{"formula": "ZrTiSi", "sg": "P-62m", "xc": "GGA-PBEsol", "E_f [eV/atom]": -0.86}
{"formula": "Mg8Si3GeO16", "sg": "Pm", "xc": "revTPSS", "remark": "doubtful: it includes the strain energy of another functional's geometry", "E_f [eV/atom]": -2.75}
{"formula": "Ag5SbTe4", "sg": "C2/m", "xc": "vdW-DF-C09", "remark": "doubtful: it includes the strain energy of another functional's geometry", "E_f [eV/atom]": 0.13}
{"formula": "Rb4CsH5", "sg": "R-3m", "xc": "DFT-LDA", "remark": "doubtful: it includes the strain energy of another functional's geometry", "E_f [eV/atom]": -0.39}
{"formula": "TiScO3", "sg": "Pm-3m", "xc": "r2SCAN meta-GGA", "E_f [eV/atom]": -2.99}
{"formula": "ZrBi", "sg": "P2_13", "xc": "PET-OMAD-S (machine-learned potential)", "E_f [eV/atom]": -0.49}
{"formula": "Au4BSi", "sg": "C2/m", "xc": "GGA-PBEsol", "E_f [eV/atom]": 0.27}
{"formula": "Y2Ni3", "sg": "Cmce", "xc": "OFR2", "E_f [eV/atom]": -0.41}
{"formula": "Au4AgSb", "sg": "Cmmm", "xc": "r2SCAN meta-GGA", "E_f [eV/atom]": 0.05}
{"formula": "Zn2Sn2P3Sb", "sg": "C2", "xc": "r2SCAN meta-GGA", "E_f [eV/atom]": -0.20}
{"formula": "ZrRh", "sg": "Cmmm", "xc": "GGA-PBEsol", "E_f [eV/atom]": -0.75}
{"formula": "Sr3Mg2Ag2P4", "sg": "P-3m1", "xc": "r2SCAN meta-GGA", "E_f [eV/atom]": -1.00}
{"formula": "CdAsP", "sg": "I212121", "xc": "mBEEF", "E_f [eV/atom]": -0.12}
{"formula": "Sn4SeS3Te4", "sg": "Cm", "xc": "r2SCAN+D3(BJ)", "E_f [eV/atom]": -0.30}
{"formula": "IrCu4Ag", "sg": "P3m1", "xc": "r2SCAN meta-GGA", "E_f [eV/atom]": 0.15}
{"formula": "AgAu3In", "sg": "C2/c", "xc": "r2SCAN meta-GGA", "E_f [eV/atom]": -0.13}
{"formula": "Pd8Ga2Bi", "sg": "C2/m", "xc": "GGA-PBEsol", "E_f [eV/atom]": -0.43}
{"formula": "MgZrIrRh", "sg": "P-42m", "xc": "GGA-PBEsol", "E_f [eV/atom]": -0.72}
{"formula": "LaCuF6", "sg": "R-3", "xc": "SevenNet-l3i5 (machine-learned potential)", "remark": "doubtful: it relaxed to a cell whose proportions differ from the given one's by over 8%", "E_f [eV/atom]": -2.75}
{"formula": "Fe2Co3Pt2Ni", "sg": "I-4m2", "xc": "r2SCAN meta-GGA", "E_f [eV/atom]": -0.17}
{"formula": "Cs3RbPd2H4", "sg": "Amm2", "xc": "vdW-DF3-opt1", "E_f [eV/atom]": -0.31}
{"formula": "Mo2WSnS8", "sg": "Amm2", "xc": "r2SCAN+D3(BJ)", "remark": "doubtful: it includes the strain energy of another functional's geometry", "E_f [eV/atom]": -0.60}
{"formula": "ZnS2C2Se6F6", "sg": "R-3", "xc": "rev-vdW-DF2", "E_f [eV/atom]": -0.65}
{"formula": "SrRuO3", "sg": "Imma", "xc": "GGA-PBEsol", "E_f [eV/atom]": -1.89}
{"formula": "Sr2BiI", "sg": "P4/mmm", "xc": "WC", "E_f [eV/atom]": -1.45}
{"formula": "NbB", "sg": "Pnma", "xc": "MS0", "remark": "doubtful: it includes the strain energy of another functional's geometry", "E_f [eV/atom]": -0.74}
{"formula": "C8H7SbSe2", "sg": "P2_1", "xc": "DFT-LDA", "remark": "doubtful: it includes the strain energy of another functional's geometry", "E_f [eV/atom]": 0.33}
{"formula": "TiSnTaS6", "sg": "P3m1", "xc": "HSE06+D3(BJ)", "E_f [eV/atom]": -1.12}
{"formula": "Mo2Sn3Se10", "sg": "C2/m", "xc": "rev-vdW-DF2", "E_f [eV/atom]": -0.32}
{"formula": "In5GaN3Sb3", "sg": "Pmm2", "xc": "r2SCAN meta-GGA", "E_f [eV/atom]": 0.13}
{"formula": "TaGe", "sg": "P2_13", "xc": "HSE06 hybrid DFT", "remark": "doubtful: it includes the strain energy of another functional's geometry", "E_f [eV/atom]": -0.39}
{"formula": "BaAl2Ti2O8", "sg": "P-3", "xc": "GGA-PBEsol", "E_f [eV/atom]": -3.12}